When Ag2Zn2Al3 in P21/c is calculated with r2SCAN, the CIE L* is 91, the a* value is 0.00, the b* is 0.00 and the C* (CIELAB color) is 1.
When BaMgPdSn2 in #129 is calculated with r2SCAN, the CIE L* is 71, the a* value is -1, the b* is 3 and the C* (CIELAB color) is 3.
We ran r2SCAN on CaAg4In2Ga in #166 and found that its CIE L* is 87, its a* value is -1, its b* is -2 and its C* (CIELAB color) is 2.
We ran r2SCAN on Sr2IrSn6 in #38 and found that its CIE L* is 76, its a* value is 2, its b* is 4 and its C* (CIELAB color) is 5.
We ran r2SCAN on Ti2WZn in #225 and found that its CIE L* is 80, its a* value is 0.00, its b* is 3 and its C* (CIELAB color) is 3.
When In8Sb in #139 is calculated with r2SCAN, the CIE L* is 94, the a* value is 0.00, the b* is 1 and the C* (CIELAB color) is 1.
When CaAuSi in #12 is calculated with r2SCAN, the CIE L* is 75, the a* value is 1, the b* is -1 and the C* (CIELAB color) is 1.
When LaZn2GaGe in #44 is calculated with r2SCAN, the CIE L* is 79, the a* value is 2, the b* is -3 and the C* (CIELAB color) is 4.